Simulation summary

With HSE06, we obtain for La6Si2Te3Se (C2/m) a calculated bandgap of 0.00 eV.

With r²SCAN, we obtain for YPdPb (P-62m) a calculated bandgap of 0.00 eV.

With r²SCAN+rVV10, we obtain for C10H6Cl6CuN2 (C2/c) a calculated bandgap of 1.39 eV.

With r²SCAN, we obtain for LiBe2AsH2 (P2_1/m) a calculated bandgap of 3.16 eV.

With r²SCAN, we obtain for CuAgIn (Pnma) a calculated bandgap of 0.00 eV.

With r²SCAN, we obtain for YScPdZn (P4mm) a calculated bandgap of 0.00 eV.

With HSE06, we obtain for TlHgICl2 (P2_1/m) a calculated bandgap of 3.40 eV.

Calculations on CuHgH2F6 (P2_1/c) with HSE06 yield a calculated bandgap of 4.18 eV.

With GW (G0W0@r²SCAN), we obtain for BaGa(BO3)F2 (P6_3/m) a calculated bandgap of 8.61 eV.

Calculations on KAgF3 (Pnma) with HSE06 yield a calculated bandgap of 2.02 eV.

Calculations on CsAgCu2I4 (I222) with HSE06 yield a calculated bandgap of 3.60 eV.

Calculations on C23H27BrO4 (P1) with r²SCAN+rVV10 yield a calculated bandgap of 2.88 eV.

With HSE06, we obtain for Li4SmY3Te8 (R-3m) (remark: 4f levels left out) a calculated bandgap of 1.53 eV.

Calculations on Ni5Sn (Cmmm) with r²SCAN yield a calculated bandgap of 0.00 eV.

With HSE06, we obtain for SnGe6Te8 (R-3) a calculated bandgap of 0.24 eV.

Calculations on NaAcTe2O8 (I-4) with HSE06 yield a calculated bandgap of 4.29 eV.

Calculations on Ge2Sb2Se5 (P-3m1) with GW (G0W0@r²SCAN) yield a calculated bandgap of 0.51 eV.

With HSE06, we obtain for Tl3CeU2Se6 (C2/m) a calculated bandgap of 1.42 eV.

With r²SCAN, we obtain for La2Mg3Pt2Al (Cm) a calculated bandgap of 0.00 eV.

Calculations on Cd5(AsO4)3Cl (P6_3/m) with HSE06 yield a calculated bandgap of 2.92 eV.

Calculations on Ba7Sc7F34 (C2/m) with HSE06 yield a calculated bandgap of 0.65 eV.

With HSE06, we obtain for C2H8N10O2 (P2_1/c) a calculated bandgap of 4.29 eV.

With r²SCAN, we obtain for Ca2Pd3Au4 (Fmmm) a calculated bandgap of 0.00 eV.

With HSE06, we obtain for C2H6KNO4S2 (P2_1/c) a calculated bandgap of 7.24 eV.

Calculations on rhombohedral CsPbF3 with HSE06 yield a calculated bandgap of 4.77 eV.

Calculations on ScInS2 (P6_3/mmc) with GW (G0W0@r²SCAN) yield a calculated bandgap of 1.24 eV.

Calculations on Cs3GaSe3 (P2_1/c) with HSE06 yield a calculated bandgap of 3.26 eV.

With r²SCAN, we obtain for Sr2Pt2Ag (Immm) a calculated bandgap of 0.00 eV.

Calculations on Li2BeH4 (I-42m) with HSE06 yield a calculated bandgap of 5.24 eV.

Calculations on Sc(OH)3 (R-3) with HSE06 yield a calculated bandgap of 7.16 eV.

Calculations on Fe5CuAl6 (Cmmm) with r²SCAN yield a calculated bandgap of 0.00 eV.

Calculations on Sr2RhPdAl6 (R-3m) with r²SCAN yield a calculated bandgap of 0.00 eV.